optB88-vdW predicts that β-Sn in I41/amd has a density of states within about 0.2 eV of the Fermi energy of 0.507 states/eV per atom, a Fermi velocity averaged over the Fermi surface of 12.24 10⁵ m/s, a ħω_p (directional average) of 8.817 eV, an intraband plasma frequency ω<sub>p</sub> (E ∥ ab) of 9.156 eV, an intraband plasma energy for polarisation parallel to the c axis of 8.096 eV and a direction-averaged ρλ of 8.427 10⁻¹⁶ Ω m². AM05 predicts that ZrTa2 in Fd-3m has a density of states within about 0.2 eV of the Fermi energy of 1.923 states/eV per atom. AM05 predicts that CoCuGeSi in Pmc21 has a density of states within about 0.2 eV of the Fermi energy of 0.309 states/eV per atom. DFT (LDA) predicts that L12 PdCu<sub>3</sub> (ε<sub>biax</sub> = +1% in the (001) plane) has a density of states within about 0.2 eV of the Fermi energy of 0.366 states/eV per atom, a total energy per atom referenced to zero strain of 0.981 meV atom⁻¹ and a mean in-plane stress (negative in compression) of 1.583 GPa. DFT-PBE predicts that Sn<sub>3</sub>Sb<sub>2</sub> in Pn-3m (ε<sub>biax</sub> = +2% in the (001) plane) (remark: doubtful: the k-mesh, or the interpolation on it, may be too coarse) has a density of states within about 0.2 eV of the Fermi energy of 0.351 states/eV per atom. DFT-PBEsol gives PtReS2Se2 in P3m1 a density of states within about 0.2 eV of the Fermi energy of 0.749 states/eV per atom. DFT-PBE gives Co<sub>3</sub>Cu<sub>2</sub> in P3m1 (ε<sub>biax</sub> = -1% in the (0001) plane) a density of states within about 0.2 eV of the Fermi energy of 0.819 states/eV per atom, a spin polarization P close to the Fermi level of -59.47 %, a maximum site-projected spin moment of 1.625 μ_B, a total energy per atom referenced to zero strain of 2.976 meV atom⁻¹ and a mean in-plane stress (negative in compression) of -4.179 GPa. DFT-PBEsol gives MnFePt6 in P4/mmm (+1.5% uniaxial strain along [110], other dimensions held) a density of states within about 0.2 eV of the Fermi energy of 0.830 states/eV per atom, a spin polarization P close to the Fermi level of -5.12 %, a maximum site-projected spin moment of 3.743 μ_B, a total energy per atom referenced to zero strain of 3.798 meV atom⁻¹ and a σ<sub>uniaxial</sub> (tensile > 0) of 5.666 GPa. DFT (LDA) gives MoSnTe<sub>4</sub> in P3m1 a density of states within about 0.2 eV of the Fermi energy of 0.651 states/eV per atom. DFT-PBE predicts that HfNb<sub>2</sub>O<sub>6</sub> in C222 has a density of states within about 0.2 eV of the Fermi energy of 0.606 states/eV per atom. DFT-PBE gives IrCo in R-3m a density of states within about 0.2 eV of the Fermi energy of 1.339 states/eV per atom, a Fermi velocity averaged over the Fermi surface of 4.131 10⁵ m/s, a spin polarization P close to the Fermi level of -12.52 % and a maximum site-projected spin moment of 1.537 μ_B. DFT (LDA) predicts that Sn4SSe2Te in Pm (on the lattice of Ge4SSe2Te) (remark: doubtful) has a density of states within about 0.2 eV of the Fermi energy of 0.081 states/eV per atom. PW91 gives Heusler MnCo<sub>2</sub>Sb in Fm-3m (remark: doubtful) a density of states within about 0.2 eV of the Fermi energy of 0.346 states/eV per atom and a spin polarization P close to the Fermi level of 24.86 %. r2SCAN+D3(BJ) predicts that SnHfSSe<sub>3</sub> in Pm (remark: doubtful) has a density of states within about 0.2 eV of the Fermi energy of 0.079 states/eV per atom. optB88-vdW predicts that Cr<sub>2</sub>Au in I4/mmm (at the lattice parameters of Cr<sub>2</sub>Tl) has a density of states within about 0.2 eV of the Fermi energy of 1.340 states/eV per atom and a Fermi velocity averaged over the Fermi surface of 2.588 10⁵ m/s. DFT-PBE gives ordered InAs<sub>0.5</sub>Sb<sub>0.5</sub> in Cm a density of states within about 0.2 eV of the Fermi energy of 0.406 states/eV per atom.